First-principles data

| formula | case | theory | remark | ionisation potential from the bulk valence band maximum at the higher-vacuum-level face [eV] | ionisation energy from the bulk band edge (face with the lower vacuum level) [eV] |
|---|---|---|---|---|---|
| t-Hf0.5Zr0.5O2 (100) slab in vacuum (P42/nmc, 8 cation layers) | Miller indices referred to a 3.6 × 3.6 × 5.2 Å cell, alternating Hf and Zr planes, 1×2 supercell, clean surfaces | r2SCAN+rVV10 | the same calculation in HSE06 missed its lab check; it may have no barrier to the lower form; only metastable; the k-mesh can miss a band edge | 7.12 | 6.74 |